First-principles data

Hf₂N₂O (101) (I4/mmm), slab thickness = 3.7 Å by r²SCAN -> surface formation energy 1.1 J m⁻²
PtF₄ (110) (Fdd2), slab thickness = 10.1 Å by PBE -> surface formation energy 0.6 J m⁻²
Ag₂CuSn (100) (Pmn2₁), slab thickness = 4.6 Å by PBEsol -> surface formation energy 0.8 J m⁻²
AgRu (112̄0) (P6̄m2), slab thickness = 8.1 Å by RPBE (remark: doubtful: it includes the strain energy of another functional's geometry) -> surface formation energy 1.0 J m⁻²
AgCoAl (110) (I4mm), slab thickness = 6.1 Å by PBEsol -> surface formation energy 1.7 J m⁻²
rock-salt PbTe (001), slab thickness = 6.6 Å by RPBE (remark: doubtful: it includes the strain energy of another functional's geometry) -> surface formation energy 0.0 J m⁻²
alpha-CdSO₄ (100), slab thickness = 16.4 Å by SevenNet-l3i5 (machine-learned potential) -> surface formation energy 0.3 J m⁻²
TiSiO₄ (110) (I4₁md), slab thickness = 8.8 Å by RPBE (remark: doubtful: it includes the strain energy of another functional's geometry) -> surface formation energy 0.2 J m⁻²
pyrite-type OsS₂ (001) (Pa3̄), slab thickness = 11.2 Å by r²SCAN -> surface formation energy 1.5 J m⁻²
trigonal Te (P3121), (10-11) surface, 8.4 Å film by PBEsol -> surface formation energy 0.6 J m⁻²
GeSiO₄ (001) (P2₁), slab thickness = 7.1 Å by PBE -> surface formation energy 1.5 J m⁻²
NaLaO₂ (112̄0) (R3̄m), slab thickness = 5.4 Å by r²SCAN -> surface formation energy 1.3 J m⁻²